Q: What does the study of doping limits (r²SCAN, against HSE06's band edges) give for MgAuScO3 (space group R3m)?
A: The p-type doping limit relative to the valence band maximum is -0.86 eV and the CBM energy minus n-type Fermi-level pinning energy is 2.84 eV.